First-principles data

Si3H8 adsorbed on the Ru/Si-terminated (110) facet of RuSi with CsCl-type structure at an Cl precoverage of 7.2 per nm² (0.97 nm² cell) was studied in r2SCAN+rVV10//rev-vdW-DF2 (remark: the same calculation in rev-vdW-DF2 missed its lab check on clean surfaces; the surface itself rearranges; the layer rearranges into a higher form than its reference, and a lower one may exist; it may split as it lands; an adsorbate has partly split; the clean surface was searched harder than the layer), where its shift in adsorption energy vs. the clean surface (positive if weaker) equals 2.00 eV. InAlP2 (P-4m2) with Be on 6.25% of the In sites (6.8×10²⁰ cm⁻³) (ordered alloy, periodic array of neutral dopants, at the undoped r2SCAN lattice, no spin-orbit coupling) was studied in HSE06 on r2SCAN geometries (remark: not checked against measurements), where its distance of the Fermi level below the top of the valence band when as many holes are added to the undoped host's rigid bands equals 0.219 eV and its rigid-band DOS at EF of the host at the same p-type carrier concentration equals 6.5e+21 per eV per cm³. Within hybrid DFT (HSE06), Sc on Mg's site next to Sc on Mg's site in MgO in Fm-3m (charge 0, spin 1, about D2h symmetry, nucleus: Sc with 6 O at 2.17 to 2.25 Å, part of the defect and with the most spin, mean of 2 alike) (remark: transition-metal guests' couplings missed their lab check; the orbital term is left out, and may be large) is found to have a ⁴⁵Sc hyperfine tensor eigenvalue closest to zero of 15.2 MHz, an eigenvalue of the hyperfine matrix A(⁴⁵Sc) with the middle absolute value of -19.9 MHz, a ⁴⁵Sc A-tensor principal component of largest magnitude of -21.7 MHz and a core spin-polarisation part of the isotropic HFCC of scandium-45 of -62.1 MHz. a 4-atom Ti cluster on bare rutile TiO2(110) (unreacted with the surface) was studied in HSE06+D3(BJ)//r2SCAN+rVV10 (remark: the same calculation in r2SCAN+rVV10 missed its lab check; a larger cell may hold a lower, longer shape; rests on an intact structure that is metastable against reacting with the surface; the program warned about an electronic state; its magnetic state differs between methods; depends on the slab's thickness), where its E(heaped or upright) − E(flat-lying) equals 2.28 eV.